{"compound": "AuZnAg2Cl6", "space_group": "No. 1", "method": "r2SCAN+rVV10", "effective mass of electrons [m0]": 19.00}
{"compound": "GaV4GeC2", "space_group": "No. 187", "method": "r2SCAN meta-GGA", "volume [Å³ per atom]": 11.8}
{"compound": "Ag3Ga3Al2", "space_group": "C2/m", "method": "r2SCAN meta-GGA", "Im ε_inter at ħω = 3 eV": 12, "Im ε_inter at ħω = 5 eV": 2.8}
{"compound": "CuPt3Pd2", "space_group": "No. 15", "method": "r2SCAN meta-GGA", "plasma frequency ω_p [eV]": 4.24, "RMS Fermi velocity [×10⁵ m/s]": 2.87, "electrical resistivity times electron MFP [×10⁻¹⁶ Ω m²]": 8.95, "ħω_p,min [eV]": 3.60, "maximum Drude plasma frequency [eV]": 4.63, "ρλ product along the best axis [×10⁻¹⁶ Ω m²]": 7.78}
{"compound": "Au2YO4", "space_group": "No. 15", "method": "r2SCAN meta-GGA", "volume [Å³ per atom]": 12.9}
{"compound": "Ba7EuIr2O12", "space_group": "R32", "method": "r2SCAN meta-GGA", "effective mass of electrons in the (001) plane [m0]": 49, "effective electron mass in the c direction [m0]": 38}
{"compound": "C4H5N3S", "space_group": "P21/c", "method": "r2SCAN+rVV10", "S 3p orbital occupancy per atom": 3.8, "occupied S 3p band center relative to the valence band maximum [eV]": -2.61}
{"compound": "OsNaBr5", "space_group": "No. 15", "method": "r2SCAN+rVV10", "energy above the ground-state hull [meV atom⁻¹]": 60, "cohesion energy [eV atom⁻¹]": 3.06, "ρ [g/cm³]": 5.28, "DFT+SOC formation energy [eV atom⁻¹]": -0.618}
{"compound": "AuSc4CSb", "space_group": "No. 63", "method": "r2SCAN meta-GGA", "Im ε_inter at ħω = 3 eV": 12, "Im ε_inter at ħω = 5 eV": 8.5}
{"compound": "In2Rb2Sb3", "space_group": "No. 14", "method": "r2SCAN+rVV10", "Rb 4p orbital occupancy per atom": 6.0, "occupied Rb 4p band center relative to the valence band maximum [eV]": -11.95, "In 5s orbital occupancy per atom": 1.2, "occupied In 5s band center relative to the valence band maximum [eV]": -5.41, "In 5p orbital occupancy per atom": 1.9, "Sb 5s orbital occupancy per atom": 1.6}
{"compound": "Ni2Cu5Zn2", "space_group": "Cm", "method": "r2SCAN meta-GGA", "Ni 3d orbital occupancy per atom": 9.0, "nickel 3d band centre (filled states only, Fermi level at zero) [eV]": -1.49, "Cu 3d orbital occupancy per atom": 9.8, "copper 3d band centre (filled states only, Fermi level at zero) [eV]": -3.15, "Zn 3d orbital occupancy per atom": 10, "zinc 3d band centre (filled states only, Fermi level at zero) [eV]": -7.56}
{"compound": "FrIBr2", "space_group": "No. 166", "method": "r2SCAN+rVV10", "average partial charge on francium by Bader partitioning [e]": 0.87, "average partial charge on iodine by Bader partitioning [e]": 0.15, "average partial charge on bromine by Bader partitioning [e]": -0.51}
{"compound": "PuKH2Br8", "space_group": "No. 2", "method": "r2SCAN+rVV10", "average partial charge on potassium by Bader partitioning [e]": 0.87, "average partial charge on plutonium by Bader partitioning [e]": 2.05, "average partial charge on hydrogen by Bader partitioning [e]": 0.21, "average partial charge on bromine by Bader partitioning [e]": -0.42}
{"compound": "C6H8MnN2O4S", "space_group": "No. 63", "method": "r2SCAN+rVV10 shifted to the HSE06 gap", "refractive index at 589 nm for light polarized along a": 1.86, "refractive index along the b axis at 589 nm": 1.73, "refractive index along the c axis at 589 nm": 1.89}
{"compound": "TaBaN2", "space_group": "No. 64", "method": "r2SCAN meta-GGA", "average QTAIM atomic volume of Ba [Å^3]": 26.0, "average QTAIM atomic volume of Ta [Å^3]": 14.9, "average QTAIM atomic volume of N [Å^3]": 17.1}
{"compound": "Ho2GeI2", "space_group": "No. 166", "method": "r2SCAN+rVV10", "effective mass of electrons [m0]": 0.35}